formula	case	theory	remark	dissolution energy at the saddle point of the lowest-barrier hop, relative to bulk V [eV]
an extra V atom in amorphous TiN	relaxed from the largest voids, mean over sites	DFT-r2SCAN	this method missed its lab check; a learned potential made the glass; the electronic state varies in some hops; an estimate, as the glass settled further at some sites; single hops understate the barrier to diffusion	1.75